PBE run on Ir2Pd (space group I4/mmm) finished: density of states within about 0.2 eV of the Fermi level = 1.335 states/eV per atom